HSE06+BSE predicts that Zn2SiO4 (zinc silicate) (space group I-42d, tetragonal) (P = 2.5 GPa) has an index of refraction n at a wavelength of 589 nm accounting for electron-hole attraction of 1.855. Measurements on Zn2SiO4 (willemite) at ambient pressure find a refractive index of 1.691 (natural mineral).

DFT (PBEsol) predicts that Hf5AlRh4 (space group P4/mmm, tetragonal) has a volume of 17.1 Å3/atom.

DFT (PBEsol) gives ordered Ba1.5Sr1.5PbSi0.5Ge1.5 (space group C2, monoclinic) a minimum optical phonon frequency ω_min at the Γ point (imaginary modes negative) of 45.82 1/cm.

DFT (r2SCAN) gives Pb3GeSn2 (space group P3m1) an enthalpy of formation of 0.18 eV per atom.

SOGGA predicts that Ti3NbW2Ag2 (space group Pmm2) (at 3 GPa) has a N(E) within ~0.2 eV of EF of 0.932 states/eV per atom.

DFT (PBEsol) gives Pd2Pb (space group P63/mmc, hexagonal) (under biaxial strain of -2% in the (0001) plane) (remark: doubtful: the average over energy may be far from the value at the Fermi level itself, and can even change the other way) a N(E) within ~0.2 eV of EF of 0.486 states/eV per atom.

TASK predicts that KSrP (space group P4/nmm, tetragonal) has a calculated electronic band gap of 3.23 eV.

PET-OMat-S (machine-learned potential) gives Zr3B2 (space group P4/mbm, tetragonal) a C44 of 79.19 GPa, an isotropic Poisson ratio (VRH) of 0.297, a polycrystalline longitudinal sound velocity of 5.841 km/s, an aggregate shear-wave velocity VS of 3.137 km/s and a Debye temperature derived from elastic moduli of 421.4 K.

PET-OMat-S (machine-learned potential) gives Zn4Hg2S5Se (space group P3m1, trigonal) a compression modulus of 58 GPa.

PET-OMat-S (machine-learned potential) gives Co5Cu2Al7 (space group Cmmm, orthorhombic) a minimum optical phonon frequency ω_min at the Γ point (imaginary modes negative) of 13.76 1/cm.

hybrid DFT (HSE06) predicts that La3TeO3 (space group R-3, rhombohedral) has a calculated electronic band gap of 0.31 eV.

DFT (PBEsol) gives BeZn3S3Se (space group P3m1, trigonal) (remark: without LO-TO splitting) a highest Γ-point phonon frequency of 577 1/cm.